Simulation summary

Q: What does PBEsol on rescaled r2SCAN geometries give for (100) cleavage through a layer of interstitial He in Mo (molybdenum) (space group No. 229) (2.52 He atoms/nm² (1 per 4 primitive surface cells), charge-neutral supercell, cleaved between atomic layers 1.58 Å apart) (remark: not checked against measurements; may be of another magnetic state)?
A: The change in rigid work of separation per He atom relative to the pure crystal is -4.51 eV, the peak cohesive stress in unrelaxed cleavage, approximated by the stress at r2SCAN's peak-stress opening is 31.6 GPa and the relative shift of the maximum traction from the pure-crystal value, estimated at the opening of maximum traction in r2SCAN is -25.2 %.